{"formula": "TlCuHfSe3", "sg": "Cmcm", "xc": "r²SCAN", "zz component of the Hf electric-field-gradient tensor in its principal axis system [×10²¹ V/m²]": 6.70, "(V_xx − V_yy)/V_zz at the Hf site": 0.64, "size of the Hf NMR quadrupolar coupling C_Q [MHz]": 546, "highest Hf NQR frequency [MHz]": 112}
{"formula": "Ca5Mg2In", "sg": "Pbam", "xc": "r²SCAN", "zz component of the Mg electric-field-gradient tensor in its principal axis system [×10²¹ V/m²]": 0.30, "(V_xx − V_yy)/V_zz at the Mg site": 0.24, "size of the Mg NMR quadrupolar coupling C_Q [MHz]": 1.46, "highest Mg NQR frequency [MHz]": 0.434, "zz component of the In electric-field-gradient tensor in its principal axis system [×10²¹ V/m²]": 6.80, "(V_xx − V_yy)/V_zz at the In site": 0.11}
{"formula": "Sc2WO6", "sg": "P4_2/mnm", "xc": "r²SCAN", "zz component of the Sc electric-field-gradient tensor in its principal axis system [×10²¹ V/m²]": 1.76, "(V_xx − V_yy)/V_zz at the Sc site": 0.08, "size of the Sc NMR quadrupolar coupling C_Q [MHz]": 9.34, "highest Sc NQR frequency [MHz]": 2.00, "zz component of the W electric-field-gradient tensor in its principal axis system [×10²¹ V/m²]": -11.3, "(V_xx − V_yy)/V_zz at the W site": 0.51}
{"formula": "Li2AgSbBr6", "sg": "R3", "xc": "r²SCAN+rVV10", "zz component of the Ag electric-field-gradient tensor in its principal axis system [×10²¹ V/m²]": 0.70, "(V_xx − V_yy)/V_zz at the Ag site": 0.00, "zz component of the Sb electric-field-gradient tensor in its principal axis system [×10²¹ V/m²]": 0.088, "(V_xx − V_yy)/V_zz at the Sb site": 0.00, "size of the Sb NMR quadrupolar coupling C_Q [MHz]": 1.16, "highest Sb NQR frequency [MHz]": 0.348}
{"formula": "Bi2O3 (bismuth(III) oxide)", "sg": "R-3c", "xc": "r²SCAN", "zz component of the Bi electric-field-gradient tensor in its principal axis system [×10²¹ V/m²]": -45.4, "(V_xx − V_yy)/V_zz at the Bi site": 0.00, "size of the Bi NMR quadrupolar coupling C_Q [MHz]": 463, "highest Bi NQR frequency [MHz]": 77.2, "zz component of the O electric-field-gradient tensor in its principal axis system [×10²¹ V/m²]": -4.86, "(V_xx − V_yy)/V_zz at the O site": 0.19}
{"formula": "CsAgSb2Cl8", "sg": "P-1", "xc": "r²SCAN+rVV10", "zz component of the Cs electric-field-gradient tensor in its principal axis system [×10²¹ V/m²]": 1.04, "(V_xx − V_yy)/V_zz at the Cs site": 0.76, "size of the Cs NMR quadrupolar coupling C_Q [MHz]": 0.086, "highest Cs NQR frequency [MHz]": 0.017, "zz component of the Ag electric-field-gradient tensor in its principal axis system [×10²¹ V/m²]": -14.7, "(V_xx − V_yy)/V_zz at the Ag site": 0.51}
{"formula": "FeNi3Zn", "sg": "C2/m", "xc": "r²SCAN", "zz component of the Fe electric-field-gradient tensor in its principal axis system [×10²¹ V/m²]": -2.59, "(V_xx − V_yy)/V_zz at the Fe site": 0.70, "zz component of the Zn electric-field-gradient tensor in its principal axis system [×10²¹ V/m²]": -1.37, "(V_xx − V_yy)/V_zz at the Zn site": 0.31, "size of the Zn NMR quadrupolar coupling C_Q [MHz]": 4.04, "highest Zn NQR frequency [MHz]": 1.19}
{"formula": "HfSiP", "sg": "P4/nmm", "xc": "r²SCAN", "zz component of the Hf electric-field-gradient tensor in its principal axis system [×10²¹ V/m²]": 6.16, "(V_xx − V_yy)/V_zz at the Hf site": 0.00, "size of the Hf NMR quadrupolar coupling C_Q [MHz]": 502, "highest Hf NQR frequency [MHz]": 108, "zz component of the Si electric-field-gradient tensor in its principal axis system [×10²¹ V/m²]": -4.69, "(V_xx − V_yy)/V_zz at the Si site": 0.00}
{"formula": "VWMo6", "sg": "Cmmm", "xc": "r²SCAN", "zz component of the V electric-field-gradient tensor in its principal axis system [×10²¹ V/m²]": -0.09, "(V_xx − V_yy)/V_zz at the V site": 0.80, "size of the V NMR quadrupolar coupling C_Q [MHz]": 0.116, "highest V NQR frequency [MHz]": 0.023, "zz component of the W electric-field-gradient tensor in its principal axis system [×10²¹ V/m²]": -1.67, "(V_xx − V_yy)/V_zz at the W site": 0.25}
{"formula": "Na2MnF4", "sg": "Pbam", "xc": "r²SCAN+U", "zz component of the Na electric-field-gradient tensor in its principal axis system [×10²¹ V/m²]": 0.60, "(V_xx − V_yy)/V_zz at the Na site": 0.90, "size of the Na NMR quadrupolar coupling C_Q [MHz]": 1.51, "highest Na NQR frequency [MHz]": 0.853, "zz component of the Mn electric-field-gradient tensor in its principal axis system [×10²¹ V/m²]": 3.17, "(V_xx − V_yy)/V_zz at the Mn site": 0.84}
{"formula": "Y3Al3Cr2O12", "sg": "Ia-3d", "xc": "r²SCAN+U", "zz component of the Cr electric-field-gradient tensor in its principal axis system [×10²¹ V/m²]": -0.45, "(V_xx − V_yy)/V_zz at the Cr site": 0.00, "size of the Cr NMR quadrupolar coupling C_Q [MHz]": 1.65, "highest Cr NQR frequency [MHz]": 0.823, "zz component of the O electric-field-gradient tensor in its principal axis system [×10²¹ V/m²]": 3.30, "(V_xx − V_yy)/V_zz at the O site": 0.78}
{"formula": "NaTlZnCl4", "sg": "P2_1/m", "xc": "r²SCAN+rVV10", "zz component of the Na electric-field-gradient tensor in its principal axis system [×10²¹ V/m²]": -0.49, "(V_xx − V_yy)/V_zz at the Na site": 0.61, "size of the Na NMR quadrupolar coupling C_Q [MHz]": 1.22, "highest Na NQR frequency [MHz]": 0.648, "zz component of the Tl electric-field-gradient tensor in its principal axis system [×10²¹ V/m²]": -6.65, "(V_xx − V_yy)/V_zz at the Tl site": 0.01}
{"formula": "Pd4Al3Si", "sg": "R3", "xc": "r²SCAN", "zz component of the Al electric-field-gradient tensor in its principal axis system [×10²¹ V/m²]": -1.49, "(V_xx − V_yy)/V_zz at the Al site": 0.34, "size of the Al NMR quadrupolar coupling C_Q [MHz]": 5.27, "highest Al NQR frequency [MHz]": 1.55, "zz component of the Si electric-field-gradient tensor in its principal axis system [×10²¹ V/m²]": -2.48, "(V_xx − V_yy)/V_zz at the Si site": 0.00}
{"formula": "Mo2C", "sg": "P-31m", "xc": "r²SCAN", "zz component of the Mo electric-field-gradient tensor in its principal axis system [×10²¹ V/m²]": -6.60, "(V_xx − V_yy)/V_zz at the Mo site": 0.49, "size of the Mo NMR quadrupolar coupling C_Q [MHz]": 3.51, "highest Mo NQR frequency [MHz]": 1.01}
{"formula": "BiGa2AlO6", "sg": "C2/c", "xc": "r²SCAN", "zz component of the Bi electric-field-gradient tensor in its principal axis system [×10²¹ V/m²]": 27.4, "(V_xx − V_yy)/V_zz at the Bi site": 0.47, "size of the Bi NMR quadrupolar coupling C_Q [MHz]": 279, "highest Bi NQR frequency [MHz]": 45.7, "zz component of the Ga electric-field-gradient tensor in its principal axis system [×10²¹ V/m²]": 9.52, "(V_xx − V_yy)/V_zz at the Ga site": 0.41}
{"formula": "ordered K1.5Na0.5InBr3", "sg": "C2/m", "xc": "r²SCAN+rVV10", "zz component of the Na electric-field-gradient tensor in its principal axis system [×10²¹ V/m²]": 0.012, "(V_xx − V_yy)/V_zz at the Na site": 0.64, "size of the Na NMR quadrupolar coupling C_Q [MHz]": 0.031, "highest Na NQR frequency [MHz]": 0.016, "zz component of the In electric-field-gradient tensor in its principal axis system [×10²¹ V/m²]": 0.67, "(V_xx − V_yy)/V_zz at the In site": 0.08}
{"formula": "BaFe2H6", "sg": "P6/mmm", "xc": "r²SCAN", "zz component of the H electric-field-gradient tensor in its principal axis system [×10²¹ V/m²]": -0.50, "(V_xx − V_yy)/V_zz at the H site": 0.48, "size of the H NMR quadrupolar coupling C_Q [MHz]": 0.035, "highest H NQR frequency [MHz]": 0.030}
{"formula": "TlMnSnBr5", "sg": "C2/c", "xc": "r²SCAN+U+rVV10", "zz component of the Sn electric-field-gradient tensor in its principal axis system [×10²¹ V/m²]": -8.19, "(V_xx − V_yy)/V_zz at the Sn site": 0.08}
{"formula": "PdInTe4", "sg": "C2/m", "xc": "r²SCAN+rVV10", "zz component of the In electric-field-gradient tensor in its principal axis system [×10²¹ V/m²]": 5.21, "(V_xx − V_yy)/V_zz at the In site": 0.16, "size of the In NMR quadrupolar coupling C_Q [MHz]": 97.3, "highest In NQR frequency [MHz]": 16.2}
{"formula": "LiSc2PaSe6", "sg": "R3", "xc": "r²SCAN+rVV10", "zz component of the Li electric-field-gradient tensor in its principal axis system [×10²¹ V/m²]": 0.014, "(V_xx − V_yy)/V_zz at the Li site": 0.00, "size of the Li NMR quadrupolar coupling C_Q [MHz]": 0.014, "highest Li NQR frequency [MHz]": 0.007, "zz component of the Pa electric-field-gradient tensor in its principal axis system [×10²¹ V/m²]": -0.99, "(V_xx − V_yy)/V_zz at the Pa site": 0.00}
{"formula": "Zr8ZnSn2", "sg": "C2/m", "xc": "r²SCAN", "zz component of the Zn electric-field-gradient tensor in its principal axis system [×10²¹ V/m²]": -0.92, "(V_xx − V_yy)/V_zz at the Zn site": 0.69, "size of the Zn NMR quadrupolar coupling C_Q [MHz]": 2.72, "highest Zn NQR frequency [MHz]": 0.759, "zz component of the Sn electric-field-gradient tensor in its principal axis system [×10²¹ V/m²]": 7.50, "(V_xx − V_yy)/V_zz at the Sn site": 0.20}
{"formula": "RbZnPuF6", "sg": "Imma", "xc": "r²SCAN+U", "zz component of the Rb electric-field-gradient tensor in its principal axis system [×10²¹ V/m²]": -3.91, "(V_xx − V_yy)/V_zz at the Rb site": 0.49, "size of the Rb NMR quadrupolar coupling C_Q [MHz]": 12.6, "highest Rb NQR frequency [MHz]": 6.55, "zz component of the Zn electric-field-gradient tensor in its principal axis system [×10²¹ V/m²]": 6.44, "(V_xx − V_yy)/V_zz at the Zn site": 0.01}
{"formula": "NiRh6Ir", "sg": "C2/m", "xc": "r²SCAN", "zz component of the Ni electric-field-gradient tensor in its principal axis system [×10²¹ V/m²]": 1.35, "(V_xx − V_yy)/V_zz at the Ni site": 0.43, "size of the Ni NMR quadrupolar coupling C_Q [MHz]": 5.29, "highest Ni NQR frequency [MHz]": 2.73}
{"formula": "Y3Mg2Pt3", "sg": "P6_3/mcm", "xc": "r²SCAN", "zz component of the Y electric-field-gradient tensor in its principal axis system [×10²¹ V/m²]": 4.63, "(V_xx − V_yy)/V_zz at the Y site": 0.58, "zz component of the Mg electric-field-gradient tensor in its principal axis system [×10²¹ V/m²]": -0.14, "(V_xx − V_yy)/V_zz at the Mg site": 0.00, "size of the Mg NMR quadrupolar coupling C_Q [MHz]": 0.664, "highest Mg NQR frequency [MHz]": 0.199}